First-principles data

According to HSEsol, cubic barium tin oxide has a c33 of 319 GPa, a c44 of 107 GPa and a c66 of 107 GPa. According to r2SCANh, rock-salt CrN (Fm-3m) has a c33 of 634 GPa, a c44 of 176 GPa and a c66 of 176 GPa.